[PBEsol] intermetallic Sc₂IrCoGa₄ (space group Amm2): average DOS within approximately ±0.2 eV of the Fermi level = 0.683 states/eV per atom